amorphous In-Ga-Zn-O (In:Ga:Zn = 3:1:1), O atom (bonded to 3 In and 1 Zn; 3.61 Å from the defect) at interstitial H (charge -1; as a hydroxyl; nearest metals Zn at 2.4 Å, In at 2.6 Å, Ga at 2.6 Å, In at 2.7 Å and In at 2.9 Å) by DFT (r2SCAN) (remark: not checked against measurements; a learned potential made the glass; metals trap two of the electrons, and in HSE06 such forms are almost never as stable as charge +1; includes a lasting rearrangement of the glass; without the cell's charged background, about 0.2 eV higher per unit of positive charge; with the core hole its sign may differ) → O 1s XPS binding energy shift (initial-state approximation) referenced to the mean of all O sites in the defect-free film 0.30 eV, ΔE$_{B}$(O 1s, initial state) with respect to the same site in the defect-free cell 0.14 eV
amorphous In-Ga-Zn-O (In:Ga:Zn = 1:4:1), O atom (bonded to 1 In and 2 Ga; 3.63 Å from the defect) at an O vacancy holding one H (charge -1; as H on metal; the missing O was bonded to 1 In and 3 Ga; nearest metals Ga at 1.8 Å, Ga at 2.0 Å, In at 2.5 Å, Ga at 2.5 Å and Ga at 3.1 Å) by DFT (r2SCAN) (remark: not checked against measurements; a learned potential made the glass; metals trap two of the electrons, and in HSE06 such forms are almost never as stable as charge +1; without the cell's charged background, about 0.2 eV higher per unit of positive charge; with the core hole its sign may differ) → O 1s XPS binding energy shift (initial-state approximation) referenced to the mean of all O sites in the defect-free film -0.36 eV, ΔE$_{B}$(O 1s, initial state) with respect to the same site in the defect-free cell 0.19 eV
amorphous Ga-Zn oxide (Ga:Zn = 5:1), O atom (bonded to 3 Ga; 2.58 Å from the defect) at interstitial H (charge -1; as H on metal; nearest metals Zn at 1.7 Å, Ga at 1.7 Å, Ga at 2.6 Å, Ga at 2.6 Å and Ga at 3.3 Å) by DFT (r2SCAN) (remark: not checked against measurements; a learned potential made the glass; usually not the lowest form at this charge; without the cell's charged background, about 0.2 eV higher per unit of positive charge; with the core hole its sign may differ) → O 1s XPS binding energy shift (initial-state approximation) referenced to the mean of all O sites in the defect-free film 0.36 eV, ΔE$_{B}$(O 1s, initial state) with respect to the same site in the defect-free cell -0.16 eV
amorphous In-Ga oxide (In:Ga = 2:1), O atom (bonded to 1 In and 2 Ga; 1.92 Å from the defect) at an O vacancy (charge +2; the missing O was bonded to 2 In and 1 Ga; nearest metals Ga at 2.0 Å, In at 2.3 Å, In at 2.6 Å, Ga at 2.9 Å and Ga at 3.7 Å) by DFT (r2SCAN) (remark: not checked against measurements; a learned potential made the glass; without the cell's charged background, about 0.2 eV higher per unit of positive charge; with the core hole its sign may differ) → O 1s XPS binding energy shift (initial-state approximation) referenced to the mean of all O sites in the defect-free film 0.43 eV, ΔE$_{B}$(O 1s, initial state) with respect to the same site in the defect-free cell 0.79 eV